Computed values

We ran DFT-PBEsol on neutral interstitial Mg in MgLa5Sc2 [I4mm, No. 107] (32-atom simulation cell, with respect to the elemental phases) and found that its formation energy E_f is 1.32 eV.